Computed values

We ran HSEsol on Sr2CuO2Br2 (I4/mmm) and found that its theoretical lowest direct bandgap is 3.25 eV.

We ran B3LYP on rutile MnF2 (P42/mnm) and found that its theoretical lowest direct bandgap is 4.94 eV. In experiments on it, the band gap is 9.0 eV (rutile).